tetragonal WSi2 [I4/mmm] was studied in GGA-PBEsol, where its formation energy equals -0.45 eV atom⁻¹. Experiment gives it a formation enthalpy of -92 kJ/mol (MoSi2-type, C11b, 298 K).
Within rev-vdW-DF2, Pb8Se7Te [C2/m] (remark: doubtful: it includes the strain energy of another functional's geometry) is found to have a formation energy of -0.56 eV atom⁻¹.